Ge (Fd-3m), interstitial Ar at the coherent twin boundary on (111), net charge 0, measured from its minimum-energy position in the bulk
functional: HSE06 on r2SCAN geometries (VASP)
remark: not checked against measurements
segregation energy at a site with 6 germanium neighbours, 0.0 Å from the fault centre: -1.421 eV

Si (Fd-3m), interstitial Cu at the coherent twin boundary on (111), net charge +1, measured from its minimum-energy position in the bulk
functional: r2SCAN (VASP)
remark: not checked against measurements
segregation energy at a site with 4 silicon neighbours, 3.6 Å from the fault centre: -0.021 eV
segregation energy at a site with 6 silicon neighbours, 7.9 Å from the fault centre: 0.087 eV
segregation energy at a site with 6 silicon neighbours, 9.4 Å from the fault centre: 0.074 eV